Computed values

the gas-phase protolysis TiCl4 + CH3SH → Ti(CH3S)Cl3 + HCl
functional: ωB97M-V//ωB97X-D3(BJ)
ratio of the Eckart tunneling-corrected to the uncorrected rate constant for the highest TS at 100 °C: 1.1
ratio of the Eckart tunneling-corrected to the uncorrected rate constant for the highest TS at 200 °C: 1.1
ratio of the Eckart tunneling-corrected to the uncorrected rate constant for the highest TS at 300 °C: 1.1
ratio of the Eckart tunneling-corrected to the uncorrected rate constant for the highest TS at 400 °C: 1

gas-phase reaction AlH2(C2H5) + H2 → AlH3 + C2H6
functional: ωB97M-V//ωB97X-D3(BJ)
ratio of the Eckart tunneling-corrected to the uncorrected rate constant for the highest TS at 100 °C: 4.9
ratio of the Eckart tunneling-corrected to the uncorrected rate constant for the highest TS at 200 °C: 2.4
ratio of the Eckart tunneling-corrected to the uncorrected rate constant for the highest TS at 300 °C: 1.8
ratio of the Eckart tunneling-corrected to the uncorrected rate constant for the highest TS at 400 °C: 1.5

gas-phase protolysis WHCp2Cl + HCl → WCp2Cl2 + H2
functional: ωB97M-V//ωB97X-D3(BJ)
ratio of the Eckart tunneling-corrected to the uncorrected rate constant for the highest TS at 100 °C: 1.2
ratio of the Eckart tunneling-corrected to the uncorrected rate constant for the highest TS at 200 °C: 1.1
ratio of the Eckart tunneling-corrected to the uncorrected rate constant for the highest TS at 300 °C: 1.1
ratio of the Eckart tunneling-corrected to the uncorrected rate constant for the highest TS at 400 °C: 1.1

gas-phase reaction Si(CH3)2(OCH3)2 + CH3OH → Si(CH3)(OCH3)3 + CH4
functional: ωB97M-V//ωB97X-D3(BJ)
ratio of the Eckart tunneling-corrected to the uncorrected rate constant for the highest TS at 100 °C: 2.2
ratio of the Eckart tunneling-corrected to the uncorrected rate constant for the highest TS at 200 °C: 1.6
ratio of the Eckart tunneling-corrected to the uncorrected rate constant for the highest TS at 300 °C: 1.4
ratio of the Eckart tunneling-corrected to the uncorrected rate constant for the highest TS at 400 °C: 1.2

the gas-phase abstraction Co(tmeda)Cl2 + NH2 → Co(CH3N(CH3)CH2CHN(CH3)CH3)Cl2 + NH3, tmeda: tetramethylethylenediamine
functional: ωB97M-V//ωB97X-D3(BJ)
remark: spin-contaminated
ratio of the Eckart tunneling-corrected to the uncorrected rate constant for the highest TS at 100 °C: 1.1
ratio of the Eckart tunneling-corrected to the uncorrected rate constant for the highest TS at 200 °C: 1.1
ratio of the Eckart tunneling-corrected to the uncorrected rate constant for the highest TS at 300 °C: 1.1
ratio of the Eckart tunneling-corrected to the uncorrected rate constant for the highest TS at 400 °C: 1

exchange reaction SiH2(OCH3)2(g) + BH3(g) → SiH3OCH3(g) + BH2OCH3(g)
functional: ωB97M-V//ωB97X-D3(BJ)
ratio of the Eckart tunneling-corrected to the uncorrected rate constant for the highest TS at 100 °C: 1
ratio of the Eckart tunneling-corrected to the uncorrected rate constant for the highest TS at 200 °C: 1
ratio of the Eckart tunneling-corrected to the uncorrected rate constant for the highest TS at 300 °C: 1
ratio of the Eckart tunneling-corrected to the uncorrected rate constant for the highest TS at 400 °C: 1

protolytic ligand exchange Al(CH3CH(CH3)O)(CH3)F + HF → Al(CH3CH(CH3)O)F2 + CH4 in the gas phase
functional: ωB97M-V//ωB97X-D3(BJ)
ratio of the Eckart tunneling-corrected to the uncorrected rate constant for the highest TS at 100 °C: 1
ratio of the Eckart tunneling-corrected to the uncorrected rate constant for the highest TS at 200 °C: 1
ratio of the Eckart tunneling-corrected to the uncorrected rate constant for the highest TS at 300 °C: 1
ratio of the Eckart tunneling-corrected to the uncorrected rate constant for the highest TS at 400 °C: 1

the gas-phase protolysis Pt(CH3)2(cod) + (CH3)2NNH2 → Pt(CH3N(CH3)NH)(CH3)(cod) + CH4, cod: 1,5-cyclooctadiene
functional: ωB97M-V//ωB97X-D3(BJ)
ratio of the Eckart tunneling-corrected to the uncorrected rate constant for the highest TS at 100 °C: 9.5
ratio of the Eckart tunneling-corrected to the uncorrected rate constant for the highest TS at 200 °C: 3.2
ratio of the Eckart tunneling-corrected to the uncorrected rate constant for the highest TS at 300 °C: 2.1
ratio of the Eckart tunneling-corrected to the uncorrected rate constant for the highest TS at 400 °C: 1.7